DFT results

crystal & system & theory & remark & quadrupole coupling constant (QCC) eQV_zz/h for sulfur-33 [MHz] & ∫(ρ↑ − ρ↓) dV over the atom's Voronoi cell [electrons] \\
\hline
low quartz (SiO$_{2}$) & Va$_{\mathrm{Si}}$-S$_{\mathrm{O}}$ complex, charge -1, spin 1/2, about C1 symmetry, nucleus: S with 1 O at 1.63 Å and 1 Si at 2.26 Å, part of the defect and with the most spin & DD-PBE0 on HSE06 geometries & this charge is never the stable one & -45.3 & 0.577 \\